Calculated properties

Crystal & Space group & Method & Total magnetic moment per atom [μ_B/atom] \\
\hline
rhombohedral Cs$_{4}$BaI$_{6}$ & #167 & r2SCAN+rVV10 & 0.00 \\
trigonal Ca$_{3}$Ga$_{3}$SbSi$_{2}$O$_{14}$ & #150 & r²SCAN & 0.00 \\
cubic ZrW$_{24}$Mo$_{7}$ & #225 & r²SCAN & 0.00 \\
Ag3P2O7 & Imma & r²SCAN & 0.00 \\
Rh2In5 & C2/m & r²SCAN & 0.00 \\
tetragonal BaThV$_{2}$O$_{8}$ & #119 & r²SCAN & 0.00 \\
BiGa2S4 & P4/nnc & r2SCAN+rVV10 & 0.00 \\
orthorhombic La$_{2}$TiO$_{5}$ & #62 & r²SCAN & 0.00 \\